Calculated properties

Ba2Fe3O6Te (I4/mmm) by r2SCAN meta-GGA → maximum local magnetic moment 3.49 μB, spontaneous magnetization 0.00 T, energy by which FM order is favored over the best competing order -490 meV per magnetic atom
Ca2LaP2 (No. 107) by r2SCAN meta-GGA → maximum local magnetic moment 0.09 μB, spontaneous magnetization 0.07 T, Fermi-level spin polarization magnitude 41 %, energy by which FM order is favored over the best competing order 46 meV per magnetic atom
GaO6RuSr2 (No. 124) by r2SCAN meta-GGA → maximum local magnetic moment 1.44 μB, spontaneous magnetization 0.00 T, energy by which FM order is favored over the best competing order -100 meV per magnetic atom
AsCrGeO8V (No. 44) by r2SCAN meta-GGA → maximum local magnetic moment 2.28 μB, spontaneous magnetization 0.00 T, energy by which FM order is favored over the best competing order -1.9 meV per magnetic atom
Be2CuNi6 (No. 71) by r2SCAN meta-GGA → maximum local magnetic moment 0.43 μB, spontaneous magnetization 0.29 T, Fermi-level spin polarization magnitude 54 %, energy by which FM order is favored over the best competing order 15 meV per magnetic atom
BaBeCoO4 (No. 173) by r2SCAN+U → maximum local magnetic moment 2.99 μB, spontaneous magnetization 0.00 T, energy by which FM order is favored over the best competing order -21 meV per magnetic atom
AgCuFe2Te4 (No. 23) by r2SCAN meta-GGA → maximum local magnetic moment 3.30 μB, spontaneous magnetization 0.00 T, energy by which FM order is favored over the best competing order -209 meV per magnetic atom
BaCrF6 (R-3m) by r2SCAN+rVV10 → maximum local magnetic moment 1.60 μB, spontaneous magnetization 0.21 T, energy by which FM order is favored over the best competing order 1 meV per magnetic atom
GdO (Fm-3m) by DFT (PBE) → maximum local magnetic moment 6.76 μB, spontaneous magnetization 0.00 T, Fermi-level spin polarization magnitude 0.0 %, energy by which FM order is favored over the best competing order -34 meV per magnetic atom
Na3NiO3 (No. 7) by r2SCAN meta-GGA → maximum local magnetic moment 1.73 μB, spontaneous magnetization 0.00 T, energy by which FM order is favored over the best competing order -185 meV per magnetic atom
EuO4SiSr (No. 63) by r2SCAN meta-GGA (remark: the magnetic order is undecided) → maximum local magnetic moment 6.76 μB, spontaneous magnetization 0.78 T, energy by which FM order is favored over the best competing order 1 meV per magnetic atom
CaEu2O6W (No. 12) by r2SCAN meta-GGA → maximum local magnetic moment 6.63 μB, spontaneous magnetization 1.19 T, energy by which FM order is favored over the best competing order 3 meV per magnetic atom